DFT results

Formula  Case  Theory  Remark  Result
clean W(110)  reaction Al(iBu)3 → Al(iBu)2* + iBu* (Al(iBu)3 = triisobutylaluminium) at a full inhibitor layer of (dimethylamino)trimethylsilane (bound by SiMe3(NMe2) → SiC5H14N* + ½ H2; 2.0 per nm²), less one molecule per cell,, at a gas pressure of 10 Pa, in a 1.48 nm² simulation cell  transition-state theory on optB88-vdW//r2SCAN+rVV10  not checked against measurements; from a constrained structure, not a true saddle; the product can fall back, so it assumes a further step that takes 1 s; with estimated vibrations  log10 of the net rate per site in s⁻¹, ignoring competing reactions (150 °C) 0.3; log10 of the net rate per site in s⁻¹, ignoring competing reactions (250 °C) 0.3; log10 of the net rate per site in s⁻¹, ignoring competing reactions (350 °C) -0.4
clean Cu(111)  reaction AlH3(NMe3) → AlH3* + NMe3* (AlH3(NMe3) = trihydrido(trimethylamine)aluminium) at a full inhibitor layer of butanethiol (bound by BuSH → C4H9S* + ½ H2; 6.1 per nm²), 1.48 nm² periodic slab model  r2SCAN+rVV10  an unconfirmed saddle; includes a rearrangement of the surface; other bonds change too; the inhibitors move aside, over an unknown barrier  Bader charge of the reacting Al atom at the transition state 2.30 e; Bader charge of the reacting N atom at the transition state -1.14 e